According to HSE06-D3(BJ)//r2SCAN+rVV10, the etch step (*O)HfF3 + HF(g) + H2O(g) → *OH + HfF4(g) + H2O(g) (HF breaking the last Hf-O back bond, with H2O as the proton's relay; once the site has reacted with 2 HF; Hf in place of the reacting Si atom; the site also has a dative bond to *OH) on (101) surface of α-cristobalite SiO2 with a single-silanol density of 4.9 nm⁻² (1.63 nm² cell) (remark: r2SCAN+rVV10 missed its lab check on barriers; a barrierless path may exist; a higher saddle may lie on the way; the reference surface relaxed to a lower form; the saddle covers only a later part of the step; the saddle covers only part of the step) has a reverse barrier from an intermediate of 0.50 eV.
According to r2SCAN, a near-interface dangling-bond defect on a Si atom bonded to three O atoms, in SiO2 on the polar (0001)/(000-1) surfaces of 4H-SiC (4.6 Å into the amorphous SiO2 from interface 1, the Si face, (0001), of 4H-SiC against SiO2, total charge 0, reaction: Si-H + HCl → Si-Cl + H2) (remark: one path at one site in one model; the products have a lower arrangement; not checked against measurements) has a reverse barrier of 2.29 eV and a reaction energy of -0.76 eV.
According to RPBE//r2SCAN+rVV10, the etch step (*N)SiF3 + H2O(g) + H2O(g) → *NH + H2O(g) + SiF3(OH)(g) (H2O breaking the last Si-N back bond, with a second H2O as the proton's relay; once the site has reacted with 2 HF; the site also has a dative bond) on β-Si3N4 (0001) slab with 6.0 surface NH2 and 6.0 surface NH per square nanometer (1.50 nm² cell) (remark: r2SCAN+rVV10 missed its lab check on barriers; a higher saddle may lie on the way; other bonds change too; the by-product is still bonded; the reference surface relaxed to a lower form) has a reverse activation energy from the adsorbed products of 1.82 eV and an overall barrier including desorption (largest rise from any state to a later one) of 1.38 eV.
According to rev-vdW-DF2//r2SCAN+rVV10, the reaction AsH2* + H* → AsH* + H2(g) (elimination from an adsorbed fragment; the group's H leaves with the other site's H) at two bonded surface atoms (Si-AsH2 and Si-H) on otherwise saturated H/Si(110) surface (1.25 nm² cell) (remark: not checked against measurements; a spin crossing wasn't calculated; its electronic state is in doubt; the path's product lies well above the lowest) has a reverse activation energy relative to the adsorbed products of -0.07 eV.
At the RPBE level, O-vacancy defect near the interface of an amorphous HfO2 film on amorphous InGaZnO4 (6.7 Å into the amorphous InGaZnO4 from interface 2, total charge 0, reaction: the O vacancy + H2 → 2 H on its cations) (remark: one path at one site in one model; may include a change elsewhere in the stack; the products have a lower arrangement; not checked against measurements) shows a reverse barrier of 0.89 eV.
At the r2SCAN level, near-interface trivalent silicon (two N back bonds, one O back bond), Si2N2O on Si(001) (3.4 Å into the amorphous Si2N2O from interface 2, total charge 0, reaction: Si• + NH3 → Si-NH2 + H) (remark: one path at one site in one model; the bonds that change differ from those named; the released atom ends up bonded, not free; not checked against measurements) shows a reverse barrier of 1.28 eV.
According to r2SCAN+rVV10, the reaction SiHCl(g) → SiHCl* (addition to dangling bonds; the Si atom bridges the two sites) at the two atoms of one dimer (bare Ge and bare Ge) on otherwise H-passivated Si(001)-2×1 surface (2.36 nm² cell) (remark: this method missed its lab check on barriers; a barrierless path may exist; other bonds change too) has a reverse barrier of 0.31 eV.
According to HISS, near-interface trivalent silicon (two Si back bonds, one O back bond), HfSiO4 on Si(001) (0.6 Å into the Si from interface 2, the lower (001) face of Si against HfSiO4, total charge 0, reaction: Si• + H2O → Si-OH + H) (remark: one path at one site in one model; the bonds that change differ from those named; the released atom ends up bonded, not free; the products have a lower arrangement; not checked against measurements) has a reverse barrier of 0.86 eV.